Calculations on a Ge2Si2TaW(1 0 0) slab [C2/m, no. 12] (film 12.3 angstroms in thickness) with DFT-PBEsol yield an average DOS within approximately ±0.2 eV of the Fermi level of 0.568 states/eV per atom.

Calculations on a β-Sn(1 1 0) slab [I4_1/amd, no. 141] (film 12.6 angstroms in thickness) with DFT-PBE yield an average DOS within approximately ±0.2 eV of the Fermi level of 0.612 states/eV per atom.

Calculations on a Ga3Pt2(0001) slab [P-3m1, no. 164] (film 5.2 angstroms in thickness) with DFT-PBE yield an average DOS within approximately ±0.2 eV of the Fermi level of 0.397 states/eV per atom.

Calculations on the (001) surface of rock-salt LaSe [Fm-3m] (12.2 Å film) with DFT-PBEsol yield an average DOS within approximately ±0.2 eV of the Fermi level of 0.678 states/eV per atom.

With DFT (LDA), we obtain for an atomically thin sheet of MoReS4 [Pm, no. 6] (N = 3 layers) an average DOS within approximately ±0.2 eV of the Fermi level of 0.469 states/eV per atom.

Calculations on Al [Fm-3m, no. 225] with DFT-PBEsol yield an average DOS within approximately ±0.2 eV of the Fermi level of 0.390 states/eV per atom and an average vF of 14.96 10⁵ m/s.

Calculations on a Si4TiV(0 1 0) slab [Amm2, no. 38] (film 6.9 angstroms in thickness) with DFT-PBE yield an average DOS within approximately ±0.2 eV of the Fermi level of 0.515 states/eV per atom.

With DFT-PBEsol, we obtain for the (100) surface of TiMoSi2 [Pmn21] (7.9 Å film) an average DOS within approximately ±0.2 eV of the Fermi level of 0.744 states/eV per atom.

Calculations on a (111) film of TiH2 (about 10 Å thick, with Br for the outermost H) with DFT (LDA) yield an average DOS within approximately ±0.2 eV of the Fermi level of 0.493 states/eV per atom.

Calculations on a (001) film of FeCo2 (about 8 Å thick ({0001} on the underlying hexagonal axes), with Mn for the outermost Fe) with optB88-vdW yield an average DOS within approximately ±0.2 eV of the Fermi level of 1.156 states/eV per atom, a spin polarization P close to the Fermi level of -34.73 % and a maximum local spin moment of 3.269 Bohr magnetons.

Calculations on the (010) surface of Ag2CuSn [P21/m] (9.1 Å film) with DFT-PBEsol yield an average DOS within approximately ±0.2 eV of the Fermi level of 0.260 states/eV per atom.

Calculations on AsGa2N [R3m, no. 160] with PBE+D3 yield an average DOS within approximately ±0.2 eV of the Fermi level of 0.129 states/eV per atom.

Calculations on CuO2Sn [P4mm, no. 99] with r2SCAN+D3(BJ) yield an average DOS within approximately ±0.2 eV of the Fermi level of 0.294 states/eV per atom and an average vF of 4.387 10⁵ m/s.

Calculations on a MnP-type NiSi(0 0 1) slab [Pnma, no. 62] (film 14.0 angstroms in thickness) with DFT-PBE yield an average DOS within approximately ±0.2 eV of the Fermi level of 0.408 states/eV per atom.

Calculations on an IrRu(1 1 0) slab [P4/mmm, no. 123] (film 5.7 angstroms in thickness) with DFT-PBE yield an average DOS within approximately ±0.2 eV of the Fermi level of 1.374 states/eV per atom.

With DFT (LDA), we obtain for AlInPSb [R3m, no. 160] an average DOS within approximately ±0.2 eV of the Fermi level of 0.077 states/eV per atom.

With vdW-DF, we obtain for a (110) surface slab of AlNi (~8 Å thick) an average DOS within approximately ±0.2 eV of the Fermi level of 0.520 states/eV per atom.

With DFT-PBE, we obtain for a Fe2Ru(1 0 0) slab [Fmmm, no. 69] (film 5.7 angstroms in thickness) an average DOS within approximately ±0.2 eV of the Fermi level of 1.112 states/eV per atom, a spin polarization P close to the Fermi level of -5.40 % and a maximum local spin moment of 2.793 Bohr magnetons.

Calculations on PtNi3Al4 [Cmmm] with DFT-r2SCAN yield an average DOS within approximately ±0.2 eV of the Fermi level of 0.355 states/eV per atom.

With DFT-r2SCAN, we obtain for a N3NbTa2(0 1 0) slab [Amm2, no. 38] (film 8.8 angstroms in thickness) an average DOS within approximately ±0.2 eV of the Fermi level of 0.482 states/eV per atom.

Calculations on a L12 MnPt3(1 1 1) slab [Pm-3m, no. 221] (film 6.8 angstroms in thickness) with RPBE yield an average DOS within approximately ±0.2 eV of the Fermi level of 1.045 states/eV per atom, a spin polarization P close to the Fermi level of -8.95 % and a maximum local spin moment of 4.053 Bohr magnetons.

With DFT-r2SCAN, we obtain for a CuSe(1 1 0) slab [F-43m, no. 216] (film 7.6 angstroms in thickness) an average DOS within approximately ±0.2 eV of the Fermi level of 0.791 states/eV per atom.

Calculations on a C4Hf2NbTa(0 1 0) slab [C2/m, no. 12] (film 4.8 angstroms in thickness) with DFT-r2SCAN yield an average DOS within approximately ±0.2 eV of the Fermi level of 0.476 states/eV per atom.

Calculations on an atomically thin sheet of S2Se2SnTi [Pm, no. 6] (N = 2 layers) with DFT (LDA) yield an average DOS within approximately ±0.2 eV of the Fermi level of 0.205 states/eV per atom.

Calculations on a BaMg2Tl(1 1 0) slab [Fm-3m, no. 225] (film 8.1 angstroms in thickness) with DFT-PBEsol (remark: doubtful) yield an average DOS within approximately ±0.2 eV of the Fermi level of 0.649 states/eV per atom.

With DFT-PBEsol, we obtain for an orthorhombic PtSi(0 0 1) slab (film 5.9 angstroms in thickness) an average DOS within approximately ±0.2 eV of the Fermi level of 0.527 states/eV per atom.

With revPBE, we obtain for a HfNi2Si2(1 0 0) slab [I4/mmm, no. 139] (film 7.4 angstroms in thickness) an average DOS within approximately ±0.2 eV of the Fermi level of 0.809 states/eV per atom.

Calculations on a NaCl-type CdSe(1 1 0) slab (film 8.0 angstroms in thickness) with DFT (LDA) yield an average DOS within approximately ±0.2 eV of the Fermi level of 0.096 states/eV per atom.

Calculations on rhombohedral NiS with DFT-PBEsol yield an average DOS within approximately ±0.2 eV of the Fermi level of 0.465 states/eV per atom.

With DFT-PBE, we obtain for an Al3Cu2(0001) slab [P-3m1, no. 164] (film 5.1 angstroms in thickness) (remark: doubtful: the k-mesh, or the interpolation on it, may be too coarse) an average DOS within approximately ±0.2 eV of the Fermi level of 0.354 states/eV per atom.

With DFT (LDA), we obtain for C3MoSi2 [Imm2, no. 44] an average DOS within approximately ±0.2 eV of the Fermi level of 0.458 states/eV per atom.

Calculations on Al2Mg [P-3m1, no. 164] with DFT-PBEsol yield an average DOS within approximately ±0.2 eV of the Fermi level of 0.361 states/eV per atom and an average vF of 11.58 10⁵ m/s.